At the PBEsol level, InNbTi<sub>2</sub> in Fm-3m, #225 shows an elastic constant C44 of 64.49 GPa, a Drude plasma energy (mean over directions) of 4.263 eV, a resistivity times mean free path, ρλ (mean over directions) of 10.21 10⁻¹⁶ Ω m², a Poisson's ratio (Hill average) of 0.336, a longitudinal speed of sound in a polycrystal of 5.302 km/s and a transverse speed of sound in a polycrystal of 2.637 km/s.
According to PBEsol, Fe<sub>2</sub>LaSiP in I4mm, #107 has an elastic constant C33 of 139.9 GPa, an elastic constant C44 of 109.0 GPa, a Poisson's ratio (Hill average) of 0.218, a longitudinal speed of sound in a polycrystal of 6.124 km/s, a transverse speed of sound in a polycrystal of 3.679 km/s and an elastic Debye temperature of 488.1 K.
At the BEEF-vdW level, LaOs2Si2 in I4/mmm shows a density of states within about 0.2 eV of the Fermi level of 0.522 states/eV per atom.
At the LDA level, GaSc<sub>3</sub>O in Pm-3m, #221 shows a density of states within about 0.4 eV of the Fermi level of 0.643 states/eV per atom.